First-principles data

| Crystal | Theory | Remark | Mass density [g cm⁻³] |
|---|---|---|---|
| amorphous germanium-silicon-tellurium-selenium (20 at.% Ge, 30 at.% Si, 19 at.% Te and 31 at.% Se) | r2SCAN+rVV10 | a learned potential made the glass | 4.11 |
| a-Ca₁₆.₆O₅₅.₇Al₁₈Ba₃Y₁.₅B₃.₂Mg₂ | r2SCAN+rVV10 | a learned potential made the glass | 3.29 |
| amorphous germanium-antimony-tellurium-selenium (7 at.% Ge, 23 at.% Sb, 24 at.% Te and 46 at.% Se) | r2SCAN+rVV10 | a learned potential made the glass | 5.23 |
| a-Zn-Ga-In-Sn-O (cation ratio Zn:Ga:In:Sn = 28:27:23:22) | r2SCAN+rVV10 | a learned potential made the glass | 6.05 |